Relaxed structures from a DFT study of CoH(PF3)4 adsorbed on Co/Si-terminated CoSi(100) precovered with 3.8 I per nm²

They can include metastable forms and reference structures, such as a clean host or a free molecule. Learned potentials proposed many of the starting structures, and made any amorphous part.

A slab (Co65F12HI6P4Si64), relaxed in rev-vdW-DF2 with the first 64 atoms held:
152
Lattice="12.4992 0 0 0 12.4992 0 0 0 30" pbc="T T F"
Co 0 2.219 6
Co 6.25 2.219 6
Co 3.125 5.344 6
Co 9.374 5.344 6
Co 0 8.469 6
Co 6.25 8.469 6
Co 3.125 11.594 6
Co 9.374 11.594 6
Si 0.983 0 6.055
Si 7.232 0 6.055
Si 4.107 3.125 6.055
Si 10.357 3.125 6.055
Si 0.983 6.25 6.055
Si 7.232 6.25 6.055
Si 4.107 9.374 6.055
Si 10.357 9.374 6.055
Si 4.687 0.58 6.874
Si 10.937 0.58 6.874
Co 2.468 1.562 6.929
Co 8.718 1.562 6.929
Si 1.562 3.704 6.874
Si 7.812 3.704 6.874
Co 5.593 4.687 6.929
Co 11.842 4.687 6.929
Si 4.687 6.829 6.874
Si 10.937 6.829 6.874
Co 2.468 7.812 6.929
Co 8.718 7.812 6.929
Si 1.562 9.954 6.874
Si 7.812 9.954 6.874
Co 5.593 10.937 6.929
Co 11.842 10.937 6.929
Co 4.687 2.468 8.21
Co 10.937 2.468 8.21
Co 1.562 5.593 8.21
Co 7.812 5.593 8.21
Co 4.687 8.718 8.21
Co 10.937 8.718 8.21
Co 1.562 11.842 8.21
Co 7.812 11.842 8.21
Si 0.58 1.562 8.264
Si 6.829 1.562 8.264
Si 3.704 4.687 8.264
Si 9.954 4.687 8.264
Si 0.58 7.812 8.264
Si 6.829 7.812 8.264
Si 3.704 10.937 8.264
Si 9.954 10.937 8.264
Co 5.344 0 9.139
Co 11.594 0 9.139
Si 3.125 0.983 9.084
Si 9.374 0.983 9.084
Co 2.219 3.125 9.139
Co 8.469 3.125 9.139
Si 0 4.107 9.084
Si 6.25 4.107 9.084
Co 5.344 6.25 9.139
Co 11.594 6.25 9.139
Si 3.125 7.232 9.084
Si 9.374 7.232 9.084
Co 2.219 9.374 9.139
Co 8.469 9.374 9.139
Si 0 10.357 9.084
Si 6.25 10.357 9.084
Co 0.016 2.218 10.415
Co 6.269 2.223 10.422
Co 3.139 5.342 10.42
Co 9.387 5.342 10.415
Co 0.015 8.464 10.426
Co 6.263 8.47 10.42
Co 3.138 11.596 10.422
Co 9.394 11.594 10.43
Si 4.117 3.125 10.478
Si 10.361 3.116 10.488
Si 0.983 6.247 10.482
Si 7.236 6.242 10.486
Si 4.117 9.371 10.485
Si 10.356 9.366 10.485
Si 0.99 12.495 10.491
Si 7.242 12.492 10.482
Si 4.7 0.559 11.323
Si 10.948 0.557 11.313
Co 2.482 1.544 11.321
Co 8.745 1.533 11.335
Si 1.57 3.676 11.321
Si 7.827 3.684 11.321
Co 5.613 4.672 11.338
Co 11.848 4.661 11.324
Si 4.699 6.819 11.321
Si 10.944 6.795 11.328
Co 2.482 7.794 11.307
Co 8.721 7.789 11.323
Si 1.572 9.944 11.308
Si 7.824 9.924 11.335
Co 5.603 10.923 11.322
Co 11.861 10.906 11.307
Co 4.732 2.481 12.579
Co 10.99 2.473 12.604
Co 1.591 5.593 12.581
Co 7.848 5.612 12.603
Co 10.959 8.704 12.585
Co 4.731 8.758 12.612
Co 7.848 11.839 12.586
Co 1.624 11.87 12.622
Si 0.595 1.529 12.806
Si 6.836 1.511 12.791
Si 3.708 4.635 12.791
Si 9.941 4.636 12.795
Si 0.589 7.75 12.849
Si 6.817 7.764 12.797
Si 3.724 10.909 12.805
Si 9.962 10.878 12.854
Si 3.199 7.181 13.439
Co 2.192 9.307 13.426
Si 0.079 10.282 13.43
Co 11.583 12.418 13.421
Si 3.243 0.933 13.53
Si 9.476 0.898 13.532
Co 2.245 2.999 13.48
Co 8.457 3.019 13.46
Si 0.102 4.033 13.537
Si 6.355 4.039 13.539
Co 11.604 6.104 13.489
Co 5.299 6.167 13.483
Si 9.463 7.153 13.543
Co 8.479 9.23 13.497
Si 6.346 10.303 13.549
Co 5.366 12.383 13.487
I 4.662 0.296 15.911
I 8.774 2.131 15.875
I 1.45 3.377 15.884
I 5.597 5.178 15.876
I 10.76 6.441 15.888
I 7.58 9.546 15.887
F 2.78 9.56 15.862
F 12.172 0.095 16.039
F 11.093 10.514 16.485
P 12.024 11.553 17.23
H 1.984 11.726 17.274
F 1.909 7.923 17.36
P 2.376 9.432 17.398
F 3.833 9.192 17.948
F 10.886 12.307 18.023
Co 1.204 10.9 18.245
F 1.881 1.326 19.151
F 11.824 8.561 19.217
P 2.12 12.298 19.456
F 3.694 12.338 19.504
P 0.244 9.748 19.681
F 1.115 8.969 20.733
F 11.745 10.443 20.675
F 1.85 12.337 21.012

A slab (Co65F12HI6P4Si64), relaxed in rev-vdW-DF2 with the first 64 atoms held:
152
Lattice="12.4992 0 0 0 12.4992 0 0 0 30" pbc="T T F"
Co 0 2.219 6
Co 6.25 2.219 6
Co 3.125 5.344 6
Co 9.374 5.344 6
Co 0 8.469 6
Co 6.25 8.469 6
Co 3.125 11.594 6
Co 9.374 11.594 6
Si 0.983 0 6.055
Si 7.232 0 6.055
Si 4.107 3.125 6.055
Si 10.357 3.125 6.055
Si 0.983 6.25 6.055
Si 7.232 6.25 6.055
Si 4.107 9.374 6.055
Si 10.357 9.374 6.055
Si 4.687 0.58 6.874
Si 10.937 0.58 6.874
Co 2.468 1.562 6.929
Co 8.718 1.562 6.929
Si 1.562 3.704 6.874
Si 7.812 3.704 6.874
Co 5.593 4.687 6.929
Co 11.842 4.687 6.929
Si 4.687 6.829 6.874
Si 10.937 6.829 6.874
Co 2.468 7.812 6.929
Co 8.718 7.812 6.929
Si 1.562 9.954 6.874
Si 7.812 9.954 6.874
Co 5.593 10.937 6.929
Co 11.842 10.937 6.929
Co 4.687 2.468 8.21
Co 10.937 2.468 8.21
Co 1.562 5.593 8.21
Co 7.812 5.593 8.21
Co 4.687 8.718 8.21
Co 10.937 8.718 8.21
Co 1.562 11.842 8.21
Co 7.812 11.842 8.21
Si 0.58 1.562 8.264
Si 6.829 1.562 8.264
Si 3.704 4.687 8.264
Si 9.954 4.687 8.264
Si 0.58 7.812 8.264
Si 6.829 7.812 8.264
Si 3.704 10.937 8.264
Si 9.954 10.937 8.264
Co 5.344 0 9.139
Co 11.594 0 9.139
Si 3.125 0.983 9.084
Si 9.374 0.983 9.084
Co 2.219 3.125 9.139
Co 8.469 3.125 9.139
Si 0 4.107 9.084
Si 6.25 4.107 9.084
Co 5.344 6.25 9.139
Co 11.594 6.25 9.139
Si 3.125 7.232 9.084
Si 9.374 7.232 9.084
Co 2.219 9.374 9.139
Co 8.469 9.374 9.139
Si 0 10.357 9.084
Si 6.25 10.357 9.084
Co 0.013 2.217 10.425
Co 6.264 2.216 10.414
Co 3.138 5.338 10.422
Co 9.386 5.344 10.421
Co 0.017 8.469 10.422
Co 6.263 8.469 10.422
Co 3.14 11.593 10.426
Co 9.394 11.597 10.415
Si 4.107 3.117 10.489
Si 10.361 3.119 10.479
Si 0.981 6.24 10.486
Si 7.239 6.245 10.482
Si 4.117 9.372 10.492
Si 10.362 9.367 10.48
Si 0.991 12.496 10.486
Si 7.239 12.495 10.484
Si 4.707 0.56 11.319
Si 10.94 0.555 11.33
Co 2.492 1.529 11.345
Co 8.724 1.551 11.321
Si 1.578 3.675 11.324
Si 7.812 3.683 11.322
Co 5.597 4.661 11.304
Co 11.855 4.654 11.331
Si 4.697 6.814 11.301
Si 10.953 6.802 11.324
Co 2.48 7.785 11.309
Co 8.734 7.785 11.329
Si 1.574 9.934 11.312
Si 7.832 9.936 11.319
Co 5.624 10.909 11.338
Co 11.856 10.924 11.319
Co 4.733 2.495 12.599
Co 10.965 2.473 12.588
Co 1.583 5.599 12.591
Co 7.843 5.6 12.586
Co 4.744 8.735 12.612
Co 10.965 8.726 12.583
Co 1.617 11.855 12.604
Co 7.869 11.873 12.595
Si 0.57 1.506 12.792
Si 6.828 1.525 12.801
Si 3.696 4.643 12.843
Si 9.946 4.63 12.79
Si 0.571 7.763 12.837
Si 6.848 7.776 12.809
Si 3.72 10.903 12.793
Si 9.957 10.892 12.797
Co 5.326 6.175 13.416
Si 3.211 7.16 13.425
Co 2.203 9.285 13.434
Si 3.253 0.922 13.547
Si 9.464 0.925 13.538
Co 2.194 3.026 13.471
Co 8.47 3.003 13.49
Si 0.096 4.028 13.536
Si 6.323 4.064 13.506
Co 11.57 6.143 13.464
Si 9.478 7.161 13.539
Co 8.47 9.285 13.455
Si 0.091 10.278 13.452
Si 6.386 10.307 13.543
Co 5.343 12.411 13.459
Co 11.6 12.361 13.5
F 2.54 9.624 15.836
I 10.791 0.201 15.896
I 2.439 2.016 15.873
I 7.612 3.429 15.867
I 11.835 5.193 15.88
I 8.789 8.373 15.875
I 5.672 11.511 15.885
F 5.273 7.175 16.175
F 4.217 5.118 16.717
F 0.444 8.998 16.758
H 2.112 6.826 17.052
P 1.941 9.118 17.233
P 4.452 6.531 17.369
F 1.849 10.537 17.917
Co 2.82 7.516 18.176
F 5.685 6.16 18.283
F 1.565 4.746 18.981
F 0.01 6.526 19.215
P 1.568 6.293 19.281
F 4.899 9.588 19.328
P 3.792 8.537 19.702
F 2.944 9.43 20.676
F 4.598 7.719 20.772
F 1.708 6.213 20.853

A slab (Co65F12HI6P4Si64), relaxed in rev-vdW-DF2 with the first 64 atoms held:
152
Lattice="12.4992 0 0 0 12.4992 0 0 0 30" pbc="T T F"
Co 0 2.219 6
Co 6.25 2.219 6
Co 3.125 5.344 6
Co 9.374 5.344 6
Co 0 8.469 6
Co 6.25 8.469 6
Co 3.125 11.594 6
Co 9.374 11.594 6
Si 0.983 0 6.055
Si 7.232 0 6.055
Si 4.107 3.125 6.055
Si 10.357 3.125 6.055
Si 0.983 6.25 6.055
Si 7.232 6.25 6.055
Si 4.107 9.374 6.055
Si 10.357 9.374 6.055
Si 4.687 0.58 6.874
Si 10.937 0.58 6.874
Co 2.468 1.562 6.929
Co 8.718 1.562 6.929
Si 1.562 3.704 6.874
Si 7.812 3.704 6.874
Co 5.593 4.687 6.929
Co 11.842 4.687 6.929
Si 4.687 6.829 6.874
Si 10.937 6.829 6.874
Co 2.468 7.812 6.929
Co 8.718 7.812 6.929
Si 1.562 9.954 6.874
Si 7.812 9.954 6.874
Co 5.593 10.937 6.929
Co 11.842 10.937 6.929
Co 4.687 2.468 8.21
Co 10.937 2.468 8.21
Co 1.562 5.593 8.21
Co 7.812 5.593 8.21
Co 4.687 8.718 8.21
Co 10.937 8.718 8.21
Co 1.562 11.842 8.21
Co 7.812 11.842 8.21
Si 0.58 1.562 8.264
Si 6.829 1.562 8.264
Si 3.704 4.687 8.264
Si 9.954 4.687 8.264
Si 0.58 7.812 8.264
Si 6.829 7.812 8.264
Si 3.704 10.937 8.264
Si 9.954 10.937 8.264
Co 5.344 0 9.139
Co 11.594 0 9.139
Si 3.125 0.983 9.084
Si 9.374 0.983 9.084
Co 2.219 3.125 9.139
Co 8.469 3.125 9.139
Si 0 4.107 9.084
Si 6.25 4.107 9.084
Co 5.344 6.25 9.139
Co 11.594 6.25 9.139
Si 3.125 7.232 9.084
Si 9.374 7.232 9.084
Co 2.219 9.374 9.139
Co 8.469 9.374 9.139
Si 0 10.357 9.084
Si 6.25 10.357 9.084
Co 0.014 2.219 10.423
Co 6.271 2.223 10.419
Co 3.139 5.34 10.417
Co 9.387 5.34 10.422
Co 0.014 8.463 10.426
Co 6.261 8.47 10.416
Co 3.138 11.596 10.42
Co 9.392 11.596 10.427
Si 4.117 3.122 10.479
Si 10.365 3.12 10.49
Si 0.985 6.247 10.484
Si 7.237 6.243 10.479
Si 4.113 9.371 10.482
Si 10.357 9.369 10.483
Si 0.991 12.496 10.495
Si 7.239 12.493 10.481
Si 4.7 0.559 11.324
Si 10.948 0.564 11.315
Co 2.488 1.547 11.328
Co 8.74 1.55 11.331
Si 1.573 3.682 11.323
Si 7.819 3.682 11.331
Co 5.606 4.677 11.324
Co 11.857 4.665 11.332
Si 4.688 6.809 11.32
Si 10.944 6.797 11.327
Co 2.476 7.79 11.306
Co 8.719 7.789 11.32
Si 1.572 9.942 11.306
Si 7.82 9.922 11.33
Co 5.597 10.921 11.32
Co 11.86 10.91 11.306
Co 4.743 2.479 12.591
Co 11.001 2.486 12.623
Co 1.606 5.603 12.591
Co 7.845 5.598 12.598
Co 4.721 8.723 12.593
Co 10.953 8.706 12.584
Co 7.837 11.827 12.585
Co 1.627 11.862 12.626
Si 0.604 1.523 12.805
Si 6.843 1.499 12.798
Si 3.713 4.633 12.795
Si 9.949 4.628 12.801
Si 0.583 7.755 12.847
Si 6.822 7.752 12.793
Si 3.728 10.893 12.818
Si 9.96 10.872 12.848
Co 2.195 9.301 13.423
Si 0.076 10.281 13.43
Co 11.577 12.418 13.423
Si 3.24 0.931 13.535
Si 9.467 0.893 13.471
Co 2.245 3.004 13.488
Co 8.473 2.986 13.505
Si 0.112 4.048 13.542
Si 6.334 4.043 13.535
Co 5.341 6.123 13.492
Co 11.599 6.109 13.493
Si 3.191 7.183 13.501
Si 9.456 7.151 13.537
Co 8.47 9.227 13.492
Si 6.325 10.283 13.539
Co 5.365 12.38 13.485
I 4.596 0.24 15.902
I 7.681 3.324 15.898
I 1.451 3.354 15.891
I 4.509 6.487 15.868
I 10.813 6.489 15.896
I 7.6 9.572 15.88
F 12.015 0.232 15.979
F 2.401 9.621 16.06
F 11.002 10.634 16.485
P 11.829 11.76 17.226
H 1.774 11.99 17.352
P 2.172 9.722 17.627
F 10.604 0.01 17.883
F 1.812 8.206 17.888
F 3.687 9.664 18.054
Co 0.972 11.232 18.36
F 1.474 1.715 19.22
F 11.57 8.953 19.421
P 1.84 0.211 19.511
F 3.407 0.366 19.474
P 12.479 10.165 19.838
F 11.459 10.917 20.766
F 0.824 9.449 20.954
F 1.65 0.239 21.079

A slab (Co65F12HI6P4Si64), relaxed in rev-vdW-DF2 with the first 64 atoms held:
152
Lattice="12.4992 0 0 0 12.4992 0 0 0 30" pbc="T T F"
Co 0 2.219 6
Co 6.25 2.219 6
Co 3.125 5.344 6
Co 9.374 5.344 6
Co 0 8.469 6
Co 6.25 8.469 6
Co 3.125 11.594 6
Co 9.374 11.594 6
Si 0.983 0 6.055
Si 7.232 0 6.055
Si 4.107 3.125 6.055
Si 10.357 3.125 6.055
Si 0.983 6.25 6.055
Si 7.232 6.25 6.055
Si 4.107 9.374 6.055
Si 10.357 9.374 6.055
Si 4.687 0.58 6.874
Si 10.937 0.58 6.874
Co 2.468 1.562 6.929
Co 8.718 1.562 6.929
Si 1.562 3.704 6.874
Si 7.812 3.704 6.874
Co 5.593 4.687 6.929
Co 11.842 4.687 6.929
Si 4.687 6.829 6.874
Si 10.937 6.829 6.874
Co 2.468 7.812 6.929
Co 8.718 7.812 6.929
Si 1.562 9.954 6.874
Si 7.812 9.954 6.874
Co 5.593 10.937 6.929
Co 11.842 10.937 6.929
Co 4.687 2.468 8.21
Co 10.937 2.468 8.21
Co 1.562 5.593 8.21
Co 7.812 5.593 8.21
Co 4.687 8.718 8.21
Co 10.937 8.718 8.21
Co 1.562 11.842 8.21
Co 7.812 11.842 8.21
Si 0.58 1.562 8.264
Si 6.829 1.562 8.264
Si 3.704 4.687 8.264
Si 9.954 4.687 8.264
Si 0.58 7.812 8.264
Si 6.829 7.812 8.264
Si 3.704 10.937 8.264
Si 9.954 10.937 8.264
Co 5.344 0 9.139
Co 11.594 0 9.139
Si 3.125 0.983 9.084
Si 9.374 0.983 9.084
Co 2.219 3.125 9.139
Co 8.469 3.125 9.139
Si 0 4.107 9.084
Si 6.25 4.107 9.084
Co 5.344 6.25 9.139
Co 11.594 6.25 9.139
Si 3.125 7.232 9.084
Si 9.374 7.232 9.084
Co 2.219 9.374 9.139
Co 8.469 9.374 9.139
Si 0 10.357 9.084
Si 6.25 10.357 9.084
Co 0.017 2.217 10.425
Co 6.263 2.212 10.421
Co 3.143 5.343 10.423
Co 9.389 5.342 10.424
Co 0.017 8.467 10.418
Co 6.27 8.472 10.418
Co 3.138 11.587 10.416
Co 9.391 11.596 10.418
Si 4.112 3.116 10.481
Si 10.362 3.114 10.486
Si 0.986 6.242 10.484
Si 7.244 6.248 10.485
Si 4.113 9.37 10.488
Si 10.364 9.368 10.481
Si 0.981 12.491 10.486
Si 7.238 12.494 10.485
Si 4.698 0.559 11.319
Si 10.953 0.557 11.328
Co 2.478 1.535 11.311
Co 8.73 1.544 11.337
Si 1.573 3.679 11.313
Si 7.83 3.691 11.322
Co 5.616 4.66 11.297
Co 11.858 4.656 11.331
Si 4.702 6.811 11.303
Si 10.952 6.805 11.323
Co 2.488 7.779 11.331
Co 8.74 7.79 11.332
Si 1.575 9.925 11.319
Si 7.829 9.938 11.319
Co 5.606 10.913 11.341
Co 11.858 10.909 11.334
Co 4.723 2.499 12.597
Co 10.966 2.485 12.594
Co 1.6 5.594 12.586
Co 7.858 5.639 12.606
Co 4.736 8.726 12.592
Co 10.978 8.739 12.584
Co 1.59 11.851 12.589
Co 7.847 11.872 12.59
Si 0.572 1.52 12.842
Si 6.818 1.512 12.792
Si 9.941 4.64 12.793
Si 3.717 4.666 12.805
Si 0.565 7.761 12.789
Si 6.84 7.793 12.804
Si 3.689 10.884 12.792
Si 9.941 10.899 12.779
Si 3.205 0.924 13.444
Co 2.208 3.044 13.442
Si 6.347 4.063 13.434
Co 5.337 6.175 13.414
Si 9.481 0.924 13.543
Co 8.432 3.035 13.486
Si 0.099 4.032 13.523
Co 11.584 6.138 13.467
Si 3.235 7.159 13.516
Si 9.502 7.18 13.544
Co 2.205 9.259 13.465
Co 8.471 9.289 13.462
Si 0.109 10.284 13.54
Si 6.374 10.3 13.536
Co 5.301 12.413 13.484
Co 11.573 12.398 13.477
F 2.791 3.655 15.753
I 8.71 2.092 15.896
I 11.888 5.262 15.888
I 2.479 8.391 15.895
I 8.744 8.357 15.873
I 5.602 11.408 15.872
I 11.87 11.456 15.882
F 5.654 6.059 16.094
F 3.897 1.957 17.017
P 3.128 3.313 17.276
H 3.205 5.708 17.499
F 1.729 2.686 17.644
P 5.514 5.908 17.669
F 7.011 5.51 17.975
F 5.611 7.438 18.024
Co 3.945 4.808 18.436
F 6.121 2.686 19.268
F 1.092 5.613 19.461
P 2.639 5.784 19.704
F 2.674 7.358 19.744
P 4.989 3.636 19.796
F 4.196 2.596 20.668
F 5.791 4.342 20.948
F 2.651 5.52 21.262

A slab (Co65F12HI6P4Si64), relaxed in rev-vdW-DF2 with the first 64 atoms held:
152
Lattice="12.4992 0 0 0 12.4992 0 0 0 30" pbc="T T F"
Co 0 2.219 6
Co 6.25 2.219 6
Co 3.125 5.344 6
Co 9.374 5.344 6
Co 0 8.469 6
Co 6.25 8.469 6
Co 3.125 11.594 6
Co 9.374 11.594 6
Si 0.983 0 6.055
Si 7.232 0 6.055
Si 4.107 3.125 6.055
Si 10.357 3.125 6.055
Si 0.983 6.25 6.055
Si 7.232 6.25 6.055
Si 4.107 9.374 6.055
Si 10.357 9.374 6.055
Si 4.687 0.58 6.874
Si 10.937 0.58 6.874
Co 2.468 1.562 6.929
Co 8.718 1.562 6.929
Si 1.562 3.704 6.874
Si 7.812 3.704 6.874
Co 5.593 4.687 6.929
Co 11.842 4.687 6.929
Si 4.687 6.829 6.874
Si 10.937 6.829 6.874
Co 2.468 7.812 6.929
Co 8.718 7.812 6.929
Si 1.562 9.954 6.874
Si 7.812 9.954 6.874
Co 5.593 10.937 6.929
Co 11.842 10.937 6.929
Co 4.687 2.468 8.21
Co 10.937 2.468 8.21
Co 1.562 5.593 8.21
Co 7.812 5.593 8.21
Co 4.687 8.718 8.21
Co 10.937 8.718 8.21
Co 1.562 11.842 8.21
Co 7.812 11.842 8.21
Si 0.58 1.562 8.264
Si 6.829 1.562 8.264
Si 3.704 4.687 8.264
Si 9.954 4.687 8.264
Si 0.58 7.812 8.264
Si 6.829 7.812 8.264
Si 3.704 10.937 8.264
Si 9.954 10.937 8.264
Co 5.344 0 9.139
Co 11.594 0 9.139
Si 3.125 0.983 9.084
Si 9.374 0.983 9.084
Co 2.219 3.125 9.139
Co 8.469 3.125 9.139
Si 0 4.107 9.084
Si 6.25 4.107 9.084
Co 5.344 6.25 9.139
Co 11.594 6.25 9.139
Si 3.125 7.232 9.084
Si 9.374 7.232 9.084
Co 2.219 9.374 9.139
Co 8.469 9.374 9.139
Si 0 10.357 9.084
Si 6.25 10.357 9.084
Co 0.011 2.22 10.424
Co 6.267 2.22 10.423
Co 3.144 5.347 10.415
Co 9.389 5.343 10.425
Co 0.014 8.464 10.412
Co 6.262 8.467 10.425
Co 3.137 11.595 10.421
Co 9.386 11.588 10.421
Si 4.112 3.118 10.482
Si 10.365 3.12 10.498
Si 0.989 6.243 10.484
Si 7.241 6.246 10.487
Si 4.113 9.37 10.477
Si 10.357 9.367 10.487
Si 0.988 12.494 10.482
Si 7.231 12.491 10.488
Si 4.704 0.552 11.325
Si 10.942 0.564 11.303
Co 2.483 1.534 11.331
Co 8.733 1.532 11.313
Si 1.583 3.686 11.319
Si 7.825 3.686 11.308
Co 5.605 4.678 11.321
Co 11.872 4.657 11.341
Si 4.693 6.807 11.327
Si 10.956 6.809 11.318
Co 2.475 7.801 11.319
Co 8.742 7.779 11.341
Si 1.562 9.931 11.322
Si 7.827 9.928 11.322
Co 5.606 10.904 11.332
Co 11.847 10.909 11.301
Co 4.713 2.477 12.585
Co 10.993 2.485 12.623
Co 1.619 5.622 12.595
Co 7.869 5.608 12.607
Co 4.718 8.726 12.585
Co 10.984 8.747 12.595
Co 1.592 11.846 12.584
Co 7.834 11.851 12.594
Si 0.597 1.526 12.81
Si 6.822 1.514 12.837
Si 3.71 4.64 12.807
Si 9.969 4.655 12.802
Si 0.579 7.776 12.798
Si 6.82 7.758 12.788
Si 3.695 10.881 12.789
Si 9.946 10.899 12.84
Co 8.45 3.043 13.423
Si 6.341 4.031 13.445
Co 11.577 12.425 13.411
Si 3.228 0.908 13.54
Si 9.466 0.918 13.454
Co 2.219 3.037 13.453
Si 0.138 4.059 13.546
Co 5.346 6.118 13.509
Co 11.592 6.169 13.454
Si 3.22 7.173 13.512
Si 9.504 7.178 13.544
Co 2.223 9.247 13.496
Co 8.447 9.275 13.464
Si 0.071 10.315 13.507
Si 6.35 10.277 13.54
Co 5.32 12.394 13.467
I 2.448 2.053 15.856
I 11.898 5.215 15.863
I 8.725 8.332 15.868
I 1.345 9.669 15.863
I 5.554 11.383 15.869
I 4.75 6.451 15.951
F 8.445 3.55 16.15
F 6.306 2.542 16.341
F 8.207 1.5 17.334
P 7.517 2.922 17.283
H 6.589 4.916 17.901
F 9.535 6.007 18.496
F 4.013 3.547 18.696
Co 7.122 4.015 18.975
F 7.606 7.098 19.344
P 8.282 5.676 19.396
P 5.154 4.168 19.588
F 4.53 5.606 19.752
F 9.372 2.302 20.37
P 7.851 2.702 20.407
F 7.238 1.257 20.49
F 8.992 5.818 20.802
F 4.694 3.567 20.976
F 7.748 3.087 21.925

A slab (Co65F12HI6P4Si64), relaxed in rev-vdW-DF2 with the first 64 atoms held:
152
Lattice="12.4992 0 0 0 12.4992 0 0 0 30" pbc="T T F"
Co 0 2.219 6
Co 6.25 2.219 6
Co 3.125 5.344 6
Co 9.374 5.344 6
Co 0 8.469 6
Co 6.25 8.469 6
Co 3.125 11.594 6
Co 9.374 11.594 6
Si 0.983 0 6.055
Si 7.232 0 6.055
Si 4.108 3.125 6.055
Si 10.357 3.125 6.055
Si 0.983 6.25 6.055
Si 7.232 6.25 6.055
Si 4.108 9.374 6.055
Si 10.357 9.374 6.055
Si 4.687 0.58 6.874
Si 10.937 0.58 6.874
Co 2.468 1.562 6.929
Co 8.718 1.562 6.929
Si 1.562 3.704 6.874
Si 7.812 3.704 6.874
Co 5.593 4.687 6.929
Co 11.842 4.687 6.929
Si 4.687 6.829 6.874
Si 10.937 6.829 6.874
Co 2.468 7.812 6.929
Co 8.718 7.812 6.929
Si 1.562 9.954 6.874
Si 7.812 9.954 6.874
Co 5.593 10.937 6.929
Co 11.842 10.937 6.929
Co 4.687 2.468 8.21
Co 10.937 2.468 8.21
Co 1.562 5.593 8.21
Co 7.812 5.593 8.21
Co 4.687 8.718 8.21
Co 10.937 8.718 8.21
Co 1.562 11.842 8.21
Co 7.812 11.842 8.21
Si 0.58 1.562 8.264
Si 6.829 1.562 8.264
Si 3.704 4.687 8.264
Si 9.954 4.687 8.264
Si 0.58 7.812 8.264
Si 6.829 7.812 8.264
Si 3.704 10.937 8.264
Si 9.954 10.937 8.264
Co 5.344 0 9.138
Co 11.594 0 9.138
Si 3.125 0.983 9.084
Si 9.374 0.983 9.084
Co 2.219 3.125 9.138
Co 8.469 3.125 9.138
Si 0 4.108 9.084
Si 6.25 4.108 9.084
Co 5.344 6.25 9.138
Co 11.594 6.25 9.138
Si 3.125 7.232 9.084
Si 9.374 7.232 9.084
Co 2.219 9.374 9.138
Co 8.469 9.374 9.138
Si 0 10.357 9.084
Si 6.25 10.357 9.084
Co 0.01 2.22 10.424
Co 6.266 2.219 10.421
Co 3.145 5.348 10.414
Co 9.389 5.344 10.425
Co 0.015 8.465 10.412
Co 6.262 8.467 10.425
Co 3.137 11.595 10.421
Co 9.386 11.587 10.42
Si 4.112 3.118 10.482
Si 10.364 3.121 10.5
Si 0.989 6.245 10.484
Si 7.24 6.246 10.488
Si 4.112 9.369 10.478
Si 10.357 9.367 10.487
Si 0.987 12.495 10.483
Si 7.23 12.489 10.487
Si 4.703 0.552 11.325
Si 10.941 0.565 11.303
Co 2.483 1.535 11.329
Co 8.734 1.527 11.306
Si 1.582 3.687 11.318
Si 7.822 3.686 11.304
Co 5.608 4.675 11.321
Co 11.871 4.659 11.342
Si 4.693 6.805 11.33
Si 10.956 6.81 11.318
Co 2.475 7.802 11.319
Co 8.741 7.779 11.343
Si 1.562 9.932 11.322
Si 7.827 9.927 11.322
Co 5.605 10.904 11.333
Co 11.847 10.91 11.301
Co 4.714 2.477 12.584
Co 10.993 2.487 12.626
Co 1.62 5.624 12.593
Co 7.87 5.608 12.608
Co 4.717 8.724 12.587
Co 10.985 8.748 12.595
Co 1.593 11.849 12.586
Co 7.834 11.852 12.592
Si 0.598 1.526 12.811
Si 6.822 1.515 12.832
Si 3.709 4.641 12.8
Si 9.971 4.658 12.809
Si 0.581 7.778 12.798
Si 6.819 7.757 12.793
Si 3.697 10.881 12.789
Si 9.946 10.9 12.838
Co 8.453 3.044 13.405
Co 11.576 12.425 13.411
Si 3.228 0.912 13.54
Si 9.465 0.92 13.453
Co 2.218 3.038 13.451
Si 6.349 4.027 13.456
Si 0.139 4.063 13.545
Co 5.349 6.112 13.505
Co 11.596 6.17 13.456
Si 3.217 7.174 13.525
Si 9.507 7.179 13.547
Co 2.222 9.251 13.493
Co 8.448 9.279 13.463
Si 0.072 10.316 13.507
Si 6.349 10.279 13.543
Co 5.319 12.398 13.467
I 2.472 2.097 15.862
I 11.91 5.242 15.871
I 4.596 6.419 15.921
I 8.716 8.304 15.863
I 1.352 9.673 15.862
I 5.567 11.396 15.869
F 7.147 2.331 16.403
F 8.232 4.436 16.444
P 7.796 3.311 17.465
F 9.194 2.582 17.593
H 5.84 4.361 17.986
F 4.704 1.407 18.643
F 7.303 6.911 18.805
Co 6.678 3.832 19.11
F 3.568 3.389 19.298
P 4.979 2.713 19.487
P 6.567 5.817 19.671
F 5.151 6.509 19.714
F 8.267 1.575 20.628
P 7.917 3.108 20.607
F 9.377 3.678 20.726
F 4.736 2.088 20.919
F 7.084 6.285 21.09
F 7.482 3.268 22.108
